C2H5SH(ads) on clean Rh(111), non-dissociative adsorption, θ = 1.01 nm⁻² by rev-vdW-DF2 (remark: at best metastable, as a reacted form is lower in r2SCAN+rVV10) -> length of the shortest adsorbate-to-surface S-Rh bond 2.26 Å